First-principles data

RPBE//r²SCAN+rVV10 run on Si(100)-(2×1) slab fully H-capped at the dimers, one H per dimer atom, etch step (*O)2(*SiH)SiH + H(g) → (*O)(*SiH)SiH2 + *O• (H• breaking the Si-O back bond, from the Si side; O inserted in two of its back bonds), 1.18 nm² supercell (remark: not checked against measurements; other bonds change too) finished: reaction energy from the separated reactants to the product = -1.58 eV